Simulation summary

r2SCAN meta-GGA gives Au3Ca8Si12 (space group P2) a B0 of 70 GPa.

r2SCAN meta-GGA gives Co16B15 (space group Cm) a density of 7.64 g/cc, a formation energy ΔEcp relative to the most competing phases of 35 meV per atom, a cohesive energy per atom of 5.68 eV per atom and a density of states at the Fermi level of 0.36 per eV per atom.

r2SCAN+U predicts that Al2NiGeO6 (space group R3) has a mean atomic volume of 9 A^3/atom.

r2SCAN meta-GGA predicts that Li4MgGa2SnO8 (space group P43212) has a calculated electronic band gap Eg with SOC included of 4.46 eV.